Calculated properties

According to r2SCAN, KVP₂S₇ (space group C2) has a hole effective mass at 8° from [101] of 5.3 m_0, a hole effective mass at 9° from [101̄] of 11 m_0 and a m_h* along b of 14 m_0.
According to r2SCAN+rVV10, Ga₂Br₂Cl (space group P1̄) has a hole effective mass at 5° from [101̄] of 0.35 m_0, a hole effective mass at 14° from [11̄1] of 1.3 m_0 and an effective mass of holes at 12° to the b-axis of 2.9 m_0.
According to r2SCAN, PbFCl-type zirconium oxysulfide has a m_h* (ab plane) of 0.47 m_0 and a m_h* along c of 1.1 m_0.
At the r2SCAN level, K₂CeCdO₄ (space group P2/m) shows a m_h* along b of 1.4 m_0, a hole effective mass at 7 degrees from the direction perpendicular to the bc plane of 3.0 m_0 and a m_h at 7° to [001] of 9.5 m_0.
At the r2SCAN+rVV10 level, KNaCl2 (space group R-3m) shows a m_h* (ab plane) of 3.9 m_0 and a m_h* along c of 3.6 m_0.
At the r2SCAN+rVV10 level, RbDySnCl6 (space group P312) shows a m_h* (ab plane) of 6.6 m_0 and a m_h* along c of 8.8 m_0.
According to r2SCAN, lithium sodium carbonate (NaLiCO₃) (space group P6̄) has a m_h* (ab plane) of 8.5 m_0.
According to r2SCAN+U+rVV10, vanadium(II) bromide (VBr₂) (space group P3̄m1) has a m_h* (ab plane) of 7.2 m_0 and a m_h* along c of 24 m_0.
According to r2SCAN, Na3MgHP2O8 (space group P-1) has a hole effective mass at 4° from [110] of 1.6 m_0, a hole effective mass at 6° from [11̄0] of 3.2 m_0 and a m_h* (4° from c*) of 37 m_0.
At the r2SCAN+rVV10 level, SrErInBr₆ (space group P3̄1c) shows a m_h* (ab plane) of 0.77 m_0 and a m_h* along c of 0.75 m_0.
According to r2SCAN, AgInSiS4 (space group I-4) has a m_h* (ab plane) of 1.6 m_0 and a m_h* along c of 0.99 m_0.
At the r2SCAN level, K₂Y₄Cu₄S₉ (space group C2/m) shows a m_h* along b of 0.59 m_0, a hole effective mass at 7° from [101̄] of 2.0 m_0 and a hole effective mass at 2° from [101] of 2.7 m_0.